DFT results

tetragonal Sn<sub>2</sub>O(SO<sub>4</sub>) (space group P-42<sub>1</sub>c, #114) by r2SCAN -> electron effective mass m* 3.20 m_0
rhombohedral Sr<sub>6</sub>CdSn(BO<sub>3</sub>)<sub>6</sub> (space group R-3, #148) by r2SCAN -> Pugh ratio (K/G) 1.97, longitudinal wave speed c<sub>L</sub> 5.56 km s⁻¹, transverse speed of sound 3.06 km s⁻¹, mean sound velocity v<sub>m</sub> 3.41 km s⁻¹, Debye temperature 437 K, minimal lattice thermal conductivity (k<sub>min</sub>) 1.2 W/m·K
monoclinic RhIrTe<sub>4</sub> (space group P2/m, #10) by r²SCAN+rVV10 -> shortest Ir–Te distance 2.65 Å, shortest Rh–Te distance 2.65 Å
monoclinic Bi<sub>2</sub>ZnF<sub>8</sub> (space group C2/m, #12) by r2SCAN -> principal EFG component V<sub>zz</sub> at the Bi site -17.5 ×10²¹ V/m², Bi-site field-gradient asymmetry parameter 0.11, size of the Bi NMR quadrupolar coupling C<sub>Q</sub> 178 MHz, max. NQR freq. (Bi) 29.7 MHz, principal EFG component V<sub>zz</sub> at the Zn site -3.49 ×10²¹ V/m², Zn-site field-gradient asymmetry parameter 0.18